{"compound": "gas-phase reaction Si(CH3)3(OCH3) + Si(OH)(CH3)(OSiH3)2 → Si(CH3)(OSiH3)2(OSi(CH3)3) + CH3OH", "system": "second reactant: a molecular model of a silanol beside a methyl; surface modeled: a low-k organosilicate", "method": "PW6B95-D3(BJ)//ωB97X-D3(BJ)", "remark": "not checked against measurements", "reaction enthalpy ΔH_r (298 K) [kJ/mol]": -30.9}
{"compound": "D022 TaNi3", "space_group": "I4/mmm, No. 139", "method": "RPBE", "a-axis length [Å]": 3.665, "c-axis lattice parameter [Å]": 7.553, "experimental value": "a = 3.627, c = 7.455 Å (D022)"}
{"compound": "anatase-type TiO2 doped with 1 Ti-site Pb and 2 O-site F per 8 formula units", "system": "energetically most favorable arrangement found, stress-free cell (P-42m), referred to ideal anatase axes with a ≤ b, mechanically clamped single-domain response at 0 K", "method": "DFT (LDA)", "remark": "the same calculation in r2SCAN+rVV10 missed its lab check", "orientationally averaged static dielectric constant": 36.3, "static dielectric constant along a": 42.1, "static permittivity in the b direction": 42.1, "static permittivity parallel to the c axis": 24.8}
{"compound": "low quartz (SiO2)", "system": "C_O defect, spin-polarized, total moment 2 μB at charge state 0 and 1 μB at charge state -1", "method": "HISS", "total mass-weighted distortion ΔQ (0/-1) [amu^½ Å]": 2.13, "ΔR_max between charge states 0 and -1 [Å]": 0.30}
{"compound": "TiSi2 (titanium silicide)", "space_group": "Fddd, No. 70", "system": "freestanding 1.7 nm thick membrane with (001) surface orientation, made, short axis a, long axis c, 8 layers of atoms, ordered O adsorption on the top surface only, areal density 5.1 at./nm², temperature 300 K, transport direction [100]", "method": "DFT (r2SCAN)", "remark": "not checked against measurements", "ballistic Landauer conductance per unit width at μ − E_F = -0.2 eV [G₀/nm]": 12.3, "ballistic Landauer conductance per unit width at μ − E_F = -0.1 eV [G₀/nm]": 11.9, "ballistic Landauer conductance per unit width at μ − E_F = +0.1 eV [G₀/nm]": 10.5, "ballistic Landauer conductance per unit width at μ − E_F = +0.2 eV [G₀/nm]": 11.0}
{"compound": "gas-phase ion-pair formation e⁻ + WO2(OEt)2 → WO(OEt)2⁺ + O⁻ + e⁻", "method": "PBE0-D3(BJ)//ωB97X-D3(BJ)", "remark": "not checked against measurements", "thermodynamic threshold (T = 0 K) [eV]": 12.51}
{"compound": "surface reaction Ru(cyclo[CH2CHCHCHCHCH])(CO)3(ads) → Ru(CO)3(ads) + cyclo[CH2CHCHCHCHCH](ads) on RuAl(100) (Al termination)", "method": "RPBE//rev-vdW-DF2", "remark": "this method puts whole depositions too far uphill", "Δ_rE for separately adsorbed species [eV]": -2.31}
{"compound": "Ru", "space_group": "P63/mmc, No. 194", "system": "freestanding 1.22 nm thick membrane with (11-20) surface orientation, made, 9-layer slab at 300 K, current in the [0001] direction", "method": "PBEsol on rescaled r2SCAN geometries", "remark": "not checked against measurements; functionals differ widely on its moments", "G_ball/W [G₀/nm]": 17.7, "Sharvin conductance per unit cross section G_Sh/A [×10¹⁵ S/m²]": 1.13, "conductance per unit cross section relative to bulk in the ballistic limit": 0.668, "electrical conductivity normalized to the bulk value for the same constant relaxation time": 0.342}
{"compound": "gas-phase dissociation IrCp(CO)(CNMe)⁻ → IrCp(CNMe)⁻ + CO", "system": "CNMe: methyl isocyanide", "method": "ωB97M-V//ωB97X-D3(BJ)", "remark": "not checked against measurements; the ion is at best metastable; a dipole-bound anion wouldn't show in this basis", "dissociation energy at 0 K [eV]": 1.37}
{"compound": "amorphous In-Ga-Zn oxide (In:Ga:Zn = 1:3:6)", "system": "O atom (bonded to 1 Ga and 3 Zn; 3.95 Å from the defect) at an O vacancy (charge +2; the missing O was bonded to 1 In, 1 Ga and 1 Zn; nearest metals Ga at 2.3 Å, Zn at 2.4 Å, In at 2.5 Å, Ga at 2.7 Å and Zn at 3.2 Å)", "method": "DFT (r2SCAN)", "remark": "such values missed their lab check; a learned potential made the glass", "¹⁷O quadrupole coupling C_Q (eQV_zz/h) [MHz]": -0.90, "quadrupolar asymmetry parameter η_Q": 0.37}
{"compound": "low-density a-InGaZnO4 (ρ = 4.75 g/cm³)", "system": "O atom (bonded to 3 In and 1 Zn; 2.93 Å from the defect) at an O vacancy holding one H (charge +1; as H on metal; the missing O was bonded to 2 In and 1 Ga; nearest metals Ga at 1.8 Å, In at 2.3 Å, In at 2.7 Å, Zn at 3.2 Å and In at 3.5 Å)", "method": "LAK on r2SCAN geometries", "remark": "such values missed their lab check; a learned potential made the glass", "¹⁷O quadrupole coupling C_Q (eQV_zz/h) [MHz]": 2.06}
{"compound": "GaAs (gallium arsenide)", "space_group": "F-43m, No. 216", "system": "stretched along [111] with all other stress components relaxed to a constant 8 GPa hydrostatic pressure, stress and strain in excess of their hydrostatic values", "method": "HSE06 on r2SCAN geometries", "remark": "not checked against measurements", "ideal tensile strength (ITS) estimate at the critical strain from r2SCAN [GPa]": 22.7}
{"compound": "SiHI3 adsorbed on δ-Ni2Si(100) (b < a < c setting) with Ni termination", "method": "RPBE//rev-vdW-DF2", "remark": "the same calculation in rev-vdW-DF2 missed its lab check on binding energies; some starts fell apart, so it may be short-lived", "ΔG_ads (harmonic approximation, 200 °C, 10 Pa) [eV]": 0.22, "ΔG_ads (harmonic approximation, 300 °C, 10 Pa) [eV]": 0.48, "ΔG_ads (harmonic approximation, 400 °C, 10 Pa) [eV]": 0.75}
{"compound": "3 H added to a Ga vacancy near the interface of a-Al2O3 deposited on a-InGaZnO4", "system": "in the amorphous InGaZnO4, 0.4 Å away from interface 1", "method": "hybrid DFT (HSE06)", "remark": "one site in one model; not checked against measurements", "binding energy against dissociation into 3 free H atoms (positive = bound), at E_F = E_C of amorphous InGaZnO4 [eV]": 11.25}
{"compound": "amorphous Nb2O5", "system": "one Ar atom, at one cell's bottleneck, in a ring of 7 Nb and 7 O atoms, centred 1.86 Å from the nearest atom of the undisturbed glass, closest contact Ar to O 2.46 Å", "method": "PBE0-D3(BJ) on r2SCAN+rVV10 geometries", "remark": "not checked against measurements; a learned potential made the glass; bonds of the glass change", "permeation energy barrier ΔE_perm (top of the easiest pathway through the glass, with the free gas as zero) [eV]": 2.45, "activation energy for diffusion, from the most stable site to the top of the easiest path through the glass [eV]": 2.56}
{"compound": "AlN (aluminum nitride)", "system": "Hf_i defect, in the lowest-lying minimum on its diffusion path", "method": "DFT-PBEsol", "remark": "a rival form or path lies close; not checked against measurements", "charge-state +2 relaxation volume, Fermi level pinned to the valence band edge [Å^3]": 22.9, "Ω_rel for q = +2 with E_F at the conduction-band minimum [Å^3]": 36.1}
{"compound": "wurtzite-type AlN with boron substituted on 16.7% of the cation sites", "system": "(0001) film, biaxial strain ε = +2%, one quasi-random cation arrangement in an Al40B8N48 cell", "method": "r2SCAN+rVV10", "average effective coordination number of Al": 4.0, "mean bond length around Al [Å]": 1.895, "average effective coordination number of B": 3.8, "mean bond length around B [Å]": 1.660, "average effective coordination number of N": 3.6, "mean bond length around N [Å]": 1.831}
{"compound": "Si(100)-2×1 surface saturated with H–Si–Si–OH dimers, all oriented the same way within a row", "system": "surface O atom (bonded to H and Si, and to Ga of the adsorbate; donating an H bond to O; level with the adsorbate-free surface's top heavy atom) beside intact adsorbed GaEt3, adsorbate coverage of 0.85 per nm²", "method": "HSE06 ΔSCF on r2SCAN+rVV10 geometries", "remark": "its lab check passed, but had no case like this", "O 1s core-level binding energy (CLBE, from the surface's pre-adsorption vacuum level, aligned to one measured peak) [eV]": 536.90}
{"compound": "amorphous In2O3", "system": "In atom (bonded to 4 O and 1 H; to 5 O without the defect; 2.03 Å from the defect) at interstitial H (charge -1; as H on metal; nearest metals In at 2.0 Å, In at 2.0 Å, In at 2.6 Å, In at 2.8 Å and In at 3.4 Å)", "method": "DFT (r2SCAN)", "remark": "not checked against measurements; a learned potential made the glass; usually not the lowest form at this charge; without the cell's charged background, about 0.2 eV higher per unit of positive charge; with the core hole its sign may differ", "initial-state contribution to the In 1s binding energy shift from the average over In atoms in the defect-free film [eV]": 0.64, "initial-state ΔBE(In 1s) vs. the same atom without the defect [eV]": 0.25}
{"compound": "gas-phase dissociative ionization e⁻ + PhCF3 → Ph⁺ + CF3 + 2 e⁻", "system": "parent molecule: trifluoromethylbenzene", "method": "ωB97M-V//ωB97X-D3(BJ)", "thermodynamic threshold (T = 0 K) [eV]": 12.88}
{"compound": "gas-phase ion-pair dissociation e⁻ + GeBr3I → GeBr3⁺ + I⁻ + e⁻", "method": "ωB97M-V//ωB97X-D3(BJ)", "remark": "not checked against measurements", "thermodynamic threshold (T = 0 K) [eV]": 7.51}
{"compound": "Mo", "system": "V_Mo defect", "method": "RPBE", "remark": "the same calculation in PBEsol missed its lab check", "relaxation volume [Å^3]": -5.9, "formation energy sensitivity to equibiaxial tensile strain in the (110) plane, ∂E_form/∂ε [meV/%]": 102, "formation energy change per unit tensile strain under [100] uniaxial stress [meV/%]": 46}
{"compound": "SiC", "space_group": "F-43m, No. 216", "system": "stretched along [111], otherwise unconstrained", "method": "HSE06 on r2SCAN geometries", "remark": "on a coarse k-mesh that may miss the band edges", "band gap at the r2SCAN maximum stress [eV]": 2.31}
{"compound": "clean TiN(100) surface", "system": "inhibitor layer of dichlorodimethylsilane (bound by SiMe2Cl2 → SiC2H6Cl* + Cl*), surface cell area 1.78 nm²", "method": "rev-vdW-DF2//r2SCAN+rVV10", "remark": "r2SCAN+rVV10 missed its lab check on layers' densities and losses; its electronic state is in doubt", "maximum coverage before sites run out or added molecules gain over 0.5 eV less than the first [molecules per nm²]": 1.7}